Simulation summary

bare a-HfO2, bis(ethylcyclopentadienyl)ruthenium adsorbed on a full inhibitor layer of (dimethylamino)trimethylsilane (bound by SiMe3(NMe2) → SiC3H9* + C2H6N*; 0.8 per nm²), 1.19 nm² cell / optB88-vdW//r2SCAN+rVV10 (remark: not checked against measurements; one patch of a glass that a learned potential made) / non-dissociative adsorption energy (negative if bound) -1.30 eV